{"compound": "sapphire (aluminium oxide)", "system": "P_O defect, charge state -1", "method": "PBEsol", "phosphorus–aluminum distance for the 2 closest aluminum neighbors [angstrom]": 2.09, "radial force constant kr between P and each of its 2 nearest Al neighbours [eV/Å²]": 19.5, "interatomic distance r(P–Al) to the 3rd through 4th closest Al atoms [angstrom]": 2.17, "P–Al bond-stretching force constant k (3rd–4th closest Al atoms) [eV/Å²]": 13.8}
{"compound": "zinc blende aluminium arsenide", "space_group": "F-43m, #216", "system": "P_As defect, zero net charge", "method": "HSE06", "phosphorus–aluminum distance for the 4 closest aluminum neighbors [angstrom]": 2.40, "radial force constant kr between P and each of its 4 nearest Al neighbours [eV/Å²]": 5.7}